Calculations on ordered Hf0.5Ti0.5O2 (P2/c) with SevenNet-0 (machine-learned potential) yield a volume of 13.0 Å³ per atom. Calculations on Mg2TiGeO6 (R3) with HSE06 yield a calculated band gap of 4.77 eV.